crystal	symmetry	case	theory	result	experiment
indium monophosphide (InP)	-	-	HSE06	computed E$_{gap}$ 1.4 eV	band gap 1.35 eV (300 K)
Mo$_2$Ti$_2$S$_5$Se$_3$	No. 156	-	rVV10	softest optical mode frequency at q = 0 (negative if unstable) 14.68 cm^-1	-
AlAuLiCa	No. 36	lattice parameters set to CaMgAuAl values	HSE06	computed E$_{gap}$ 0.0 eV	-
MgCaSe$_2$	No. 123	-	PET-OMAD-S+D3(BJ) (machine-learned potential)	softest optical mode frequency at q = 0 (negative if unstable) 68.46 cm^-1	-